Simulation summary

According to hybrid DFT (HSE06), a Te-for-S substitution (Te_{S}) (site 4 of 4) in AgS₂ (Cc) (1 of 24 replaced) has a calculated largest energy gap near the Fermi level of 1.980 eV and a calculated E_LUMO − E_HOMO of 1.980 eV.